Calculated properties

B3 aluminium antimonide, Ni_i center, electrically neutral, 1x10^20 defects/cc by r²SCAN + T-matrix and Boltzmann transport (remark: this method missed its lab check) => ⟨τph-def⁻¹⟩ at 0.5 THz 0.034 ns⁻¹, ⟨τph-def⁻¹⟩ at 1 THz 0.94 ns⁻¹, ⟨τph-def⁻¹⟩ at 1.5 THz 18 ns⁻¹, ⟨τph-def⁻¹⟩ at 2 THz 58 ns⁻¹, ⟨τph-def⁻¹⟩ at 3 THz 52 ns⁻¹
zinc-blende Ge0.5Si0.5 in No. 216, Ga_Si center, modeled as ordered, q = -1 defects at 1E20/cm³, no phonon scattering by electrons or holes by PBEsol (partly with r²SCAN force constants) + T-matrix and Boltzmann transport (remark: the same calculation in r2SCAN missed its lab check on dopants that give free carriers; the real, disordered material conducts heat much less well) => ⟨τph-def⁻¹⟩ at 0.5 THz 0.0064 ns⁻¹, ⟨τph-def⁻¹⟩ at 1 THz 0.13 ns⁻¹, ⟨τph-def⁻¹⟩ at 1.5 THz 1.3 ns⁻¹, ⟨τph-def⁻¹⟩ at 2 THz 30 ns⁻¹, ⟨τph-def⁻¹⟩ at 3 THz 42 ns⁻¹, ⟨τph-def⁻¹⟩ at 4 THz 33 ns⁻¹
β-carborundum, I_C center, charge state +3, free-carrier scattering neglected, defect concentration 1 × 10²⁰ cm⁻³ by PBEsol (partly with r²SCAN force constants) + T-matrix and Boltzmann transport (remark: the same calculation in r2SCAN missed its lab check on dopants that give free carriers; the defect's scattering is probably a little low; from a small supercell, whose images affect the defect strongly) => ⟨τph-def⁻¹⟩ at 2 THz 2.6 ns⁻¹, ⟨τph-def⁻¹⟩ at 3 THz 58 ns⁻¹, ⟨τph-def⁻¹⟩ at 4 THz 590 ns⁻¹, ⟨τph-def⁻¹⟩ at 6 THz 71 ns⁻¹, ⟨τph-def⁻¹⟩ at 8 THz 140 ns⁻¹, ⟨τph-def⁻¹⟩ at 12 THz 150 ns⁻¹
rock-salt magnesium monoxide, vacant Mg lattice site, charge state -2, free-carrier scattering neglected, defect concentration 1 × 10²⁰ cm⁻³ by PBEsol (partly with r²SCAN force constants) + T-matrix and Boltzmann transport (remark: the same calculation in r2SCAN missed its lab check on dopants that give free carriers; the defect's scattering is probably a little low; the change in the bonds probably reaches beyond the atoms calculated; a lower structure may have been missed; this charge state may not be the stable one) => ⟨τph-def⁻¹⟩ at 2 THz 0.48 ns⁻¹, ⟨τph-def⁻¹⟩ at 3 THz 2.3 ns⁻¹, ⟨τph-def⁻¹⟩ at 4 THz 7.7 ns⁻¹, ⟨τph-def⁻¹⟩ at 6 THz 60 ns⁻¹, ⟨τph-def⁻¹⟩ at 8 THz 130 ns⁻¹, ⟨τph-def⁻¹⟩ at 12 THz 190 ns⁻¹
beta-gallium sesquioxide in No. 12, vacant O lattice site, threefold-coordinated O site with two octahedral Ga neighbors, neutral charge state, defect concentration 1×10²⁰ cm⁻³ by PBEsol (partly with r²SCAN force constants) + T-matrix and Boltzmann transport (remark: the same calculation in r2SCAN missed its lab check; a lower structure may have been missed; this charge state may not be the stable one) => ⟨τph-def⁻¹⟩ at 1.5 THz 140 ns⁻¹, ⟨τph-def⁻¹⟩ at 2 THz 25 ns⁻¹, ⟨τph-def⁻¹⟩ at 3 THz 28 ns⁻¹, ⟨τph-def⁻¹⟩ at 4 THz 50 ns⁻¹, ⟨τph-def⁻¹⟩ at 6 THz 52 ns⁻¹
bixbyite In2O3 in Ia-3, vacancy on O's site, neutral, 1e20 defects/cm³ by PBEsol (partly with r²SCAN force constants) + T-matrix and Boltzmann transport (remark: the same calculation in r2SCAN missed its lab check; a lower structure may have been missed; this charge state may not be the stable one) => ⟨τph-def⁻¹⟩ at 0.5 THz 0.11 ns⁻¹, ⟨τph-def⁻¹⟩ at 1 THz 3.3 ns⁻¹, ⟨τph-def⁻¹⟩ at 1.5 THz 110 ns⁻¹, ⟨τph-def⁻¹⟩ at 2 THz 53 ns⁻¹, ⟨τph-def⁻¹⟩ at 3 THz 65 ns⁻¹, ⟨τph-def⁻¹⟩ at 4 THz 49 ns⁻¹
3C-gallium monophosphide, Ga-site vanadium, 1×10^20 uncharged defects per cm³, each with 2 unpaired electrons by PBEsol (partly with r²SCAN force constants) + T-matrix and Boltzmann transport (remark: the same calculation in r2SCAN missed its lab check; leaves out scattering by the defect's spin or reorientation; from a small supercell, whose images affect the defect strongly) => ⟨τph-def⁻¹⟩ at 0.5 THz 0.012 ns⁻¹, ⟨τph-def⁻¹⟩ at 1 THz 0.22 ns⁻¹, ⟨τph-def⁻¹⟩ at 1.5 THz 1.6 ns⁻¹, ⟨τph-def⁻¹⟩ at 2 THz 7.5 ns⁻¹, ⟨τph-def⁻¹⟩ at 3 THz 31 ns⁻¹
zinc-blende boron monophosphide, C_B center, charge state +1, free-carrier scattering neglected, defect concentration 1 × 10²⁰ cm⁻³ by PBEsol (partly with r²SCAN force constants) + T-matrix and Boltzmann transport (remark: the same calculation in r2SCAN missed its lab check on dopants that give free carriers) => ⟨τph-def⁻¹⟩ at 1.5 THz 0.0013 ns⁻¹, ⟨τph-def⁻¹⟩ at 2 THz 0.0043 ns⁻¹, ⟨τph-def⁻¹⟩ at 3 THz 0.025 ns⁻¹, ⟨τph-def⁻¹⟩ at 4 THz 0.095 ns⁻¹, ⟨τph-def⁻¹⟩ at 6 THz 0.98 ns⁻¹, ⟨τph-def⁻¹⟩ at 8 THz 4.9 ns⁻¹
diamond cubic elemental silicon in No. 227, Au_i center, charge state +1, free-carrier scattering neglected, defect concentration 1 × 10²⁰ cm⁻³ by PBEsol (partly with r²SCAN force constants) + T-matrix and Boltzmann transport (remark: the same calculation in r2SCAN missed its lab check on dopants that give free carriers; from a small supercell, whose images affect the defect strongly; rough, as an atom is too loosely held to be harmonic) => ⟨τph-def⁻¹⟩ at 1 THz 2.1 ns⁻¹, ⟨τph-def⁻¹⟩ at 1.5 THz 50 ns⁻¹, ⟨τph-def⁻¹⟩ at 2 THz 380 ns⁻¹, ⟨τph-def⁻¹⟩ at 3 THz 98 ns⁻¹, ⟨τph-def⁻¹⟩ at 4 THz 120 ns⁻¹, ⟨τph-def⁻¹⟩ at 6 THz 110 ns⁻¹
zinc-blende gallium monoarsenide, Ag_Ga center, charge state -2, free-carrier scattering neglected, defect concentration 1 × 10²⁰ cm⁻³ by PBEsol (partly with r²SCAN force constants) + T-matrix and Boltzmann transport (remark: the same calculation in r2SCAN missed its lab check on dopants that give free carriers; the defect's scattering is probably a little low) => ⟨τph-def⁻¹⟩ at 0.5 THz 0.046 ns⁻¹, ⟨τph-def⁻¹⟩ at 1 THz 1.8 ns⁻¹, ⟨τph-def⁻¹⟩ at 1.5 THz 130 ns⁻¹, ⟨τph-def⁻¹⟩ at 2 THz 55 ns⁻¹, ⟨τph-def⁻¹⟩ at 3 THz 55 ns⁻¹, ⟨τph-def⁻¹⟩ at 4 THz 7.3 ns⁻¹
sapphire (aluminum(III) oxide), Ag_Al center, q = -2, Ag relaxed off-site, no electron–phonon scattering, defect density 1e20 cm⁻³ by r²SCAN + T-matrix and Boltzmann transport (remark: this method missed its lab check on dopants that give free carriers; the defect's scattering is probably a little low) => ⟨τph-def⁻¹⟩ at 2 THz 4.1 ns⁻¹, ⟨τph-def⁻¹⟩ at 3 THz 110 ns⁻¹, ⟨τph-def⁻¹⟩ at 4 THz 370 ns⁻¹, ⟨τph-def⁻¹⟩ at 6 THz 110 ns⁻¹, ⟨τph-def⁻¹⟩ at 8 THz 170 ns⁻¹, ⟨τph-def⁻¹⟩ at 12 THz 220 ns⁻¹
zinc-blende aluminum monophosphide in No. 216, Mg_Al center, charge state -1, free-carrier scattering neglected, defect concentration 1 × 10²⁰ cm⁻³ by PBEsol (partly with r²SCAN force constants) + T-matrix and Boltzmann transport (remark: the same calculation in r2SCAN missed its lab check on dopants that give free carriers; the defect's scattering is probably a little low) => ⟨τph-def⁻¹⟩ at 1 THz 0.067 ns⁻¹, ⟨τph-def⁻¹⟩ at 1.5 THz 0.38 ns⁻¹, ⟨τph-def⁻¹⟩ at 2 THz 1.7 ns⁻¹, ⟨τph-def⁻¹⟩ at 3 THz 62 ns⁻¹, ⟨τph-def⁻¹⟩ at 4 THz 62 ns⁻¹, ⟨τph-def⁻¹⟩ at 6 THz 35 ns⁻¹